compound & symmetry & case & method & average volume per atom [Å^3/atom] \\
\hline
cubic KAt & Pm-3m, cubic & - & r²SCAN & 43 \\
tetragonal PuB2C2 & P4/mbm, tetragonal & - & r²SCAN & 11 \\
orthorhombic Sr4NiCo2O9 & Imm2, orthorhombic & - & r²SCAN & 13 \\
cubic Mg2Ir6B & Fm-3m, cubic & - & PBE & 14 \\
RbMn2AlO6 & P1 & - & r2SCAN+rVV10 & 14 \\
monoclinic B14Se2S3 & Cm, monoclinic & - & r2SCAN+rVV10 & 12 \\
cubic Ni2BO4 & Fd-3m, cubic & - & r²SCAN & 8 \\
orthorhombic LiBa2SrN & Cmcm, orthorhombic & - & r2SCAN+rVV10 & 38 \\
orthorhombic LaAlS3 & Cmcm, orthorhombic & treated as non-magnetic & PBE & 20 \\
orthorhombic FeMoF6 & Imma, orthorhombic & - & r2SCAN+U & 19 \\
triclinic K6Ni5Mn6O23 & P1, triclinic & - & r2SCAN+U & 13 \\
Cs2NaIrH6 & Fm-3m & - & PBE & 17 \\